tetragonal (P42/nmc) ZrO2 with Tm on 12.5% of the cation sites and compensating vacancies on 3.12% of the O sites, stress-free, one quasi-random Zr28Tm4O62 cell by r2SCAN+rVV10 (remark: this method missed its lab check) -> energy difference from the polar Pca2_1 phase, E − E(Pca2_1) -39.9 meV per formula unit
Sr+Mo co-substituted ZrO$_{2}$ with the tetragonal P42/nmc structure (cation-site fractions: 6.25% Sr, 6.25% Mo), fully relaxed Zr$_{28}$Sr$_{2}$Mo$_{2}$O$_{64}$ supercell, one special quasi-random structure by r2SCAN+rVV10 (remark: this method missed its lab check) -> energy difference from the polar Pca2_1 phase, E − E(Pca2_1) -32.5 meV per formula unit
tetragonal (P42/nmc) ZrO2 with Al on 6.25% of the cation sites, Si on 3.12% of the cation sites and compensating vacancies on 1.56% of the O sites, stress-free, one quasi-random Zr29Al2SiO63 cell by DFT (PBEsol) (remark: the same calculation in r2SCAN+rVV10 missed its lab check; the polar phase is strongly distorted) -> energy difference from the polar Pca2_1 phase, E − E(Pca2_1) -27.5 meV per formula unit
La,V co-doped antipolar orthorhombic Pbca ZrO$_{2}$ with 3.12% La and 3.12% V on the cation sites, fully relaxed Zr$_{30}$LaVO$_{64}$ supercell, one special quasi-random structure by r2SCAN+rVV10 (remark: not checked against measurements) -> energy difference from the polar Pca2_1 phase, E − E(Pca2_1) -6.6 meV per formula unit
Y+P co-substituted HfO$_{2}$ with the tetragonal P42/nmc structure (cation-site fractions: 3.12% Y, 3.12% P), fully relaxed Hf$_{30}$YPO$_{64}$ supercell, one special quasi-random structure by HSE06 on r2SCAN+rVV10 geometries (remark: the same calculation in r2SCAN+rVV10 missed its lab check) -> energy difference from the polar Pca2_1 phase, E − E(Pca2_1) -12.7 meV per formula unit
(Sr, Ta) co-doped monoclinic ZrO$_{2}$ (P21/c) with 6.25% Sr and 12.5% Ta on the cation sites, fully relaxed Zr$_{26}$Ta$_{4}$Sr$_{2}$O$_{64}$ supercell, one special quasi-random structure by r2SCAN+rVV10 (remark: not checked against measurements) -> energy difference from the polar Pca2_1 phase, E − E(Pca2_1) -42.5 meV per formula unit
Mg,Mo co-doped antipolar orthorhombic Pbca ZrO$_{2}$ with 3.12% Mg and 3.12% Mo on the cation sites, fully relaxed Zr$_{30}$MgMoO$_{64}$ supercell, one special quasi-random structure by DFT-LDA (remark: not checked against measurements) -> energy difference from the polar Pca2_1 phase, E − E(Pca2_1) -13.6 meV per formula unit
Zn+W co-substituted Hf$_{0.5}$Zr$_{0.5}$O$_{2}$ with the tetragonal P42/nmc structure (cation-site fractions: 6.25% Zn, 6.25% W), fully relaxed Hf$_{14}$Zr$_{14}$Zn$_{2}$W$_{2}$O$_{64}$ supercell, one special quasi-random structure by DFT (PBEsol) (remark: the same calculation in r2SCAN+rVV10 missed its lab check; the tetragonal cell has distorted in this method) -> energy difference from the polar Pca2_1 phase, E − E(Pca2_1) 23.1 meV per formula unit
antipolar orthorhombic HfO$_{2}$ (Pbca) with 6.25% of the cations replaced by Gd and 3.12% of the anions by F, fully relaxed Hf$_{30}$Gd$_{2}$O$_{62}$F$_{2}$ supercell, one special quasi-random structure by DFT (PBEsol) (remark: not checked against measurements) -> energy difference from the polar Pca2_1 phase, E − E(Pca2_1) -13.3 meV per formula unit
t-HfO$_{2}$ (P42/nmc) co-doped on the anion sublattice with 1.56% N and 1.56% F, no applied stress or strain, modeled with a Hf$_{32}$O$_{62}$NF cell by r2SCAN+rVV10 (remark: this method missed its lab check) -> energy difference from the polar Pca2_1 phase, E − E(Pca2_1) 85.0 meV per formula unit
(Al, Mo) co-doped monoclinic HfO$_{2}$ (P21/c) with 6.25% Al and 3.12% Mo on the cation sites, fully relaxed Hf$_{29}$Al$_{2}$MoO$_{64}$ supercell, one special quasi-random structure by r2SCAN+rVV10 (remark: not checked against measurements) -> energy difference from the polar Pca2_1 phase, E − E(Pca2_1) -40.3 meV per formula unit
P21/c monoclinic HfO$_{2}$ with 3.12% Al and 3.12% Y cation-site substitution and 1.56% compensating O-site vacancies, fully relaxed Hf$_{30}$AlYO$_{63}$ supercell, one special quasi-random structure by r2SCAN+rVV10 (remark: not checked against measurements) -> energy difference from the polar Pca2_1 phase, E − E(Pca2_1) -43.3 meV per formula unit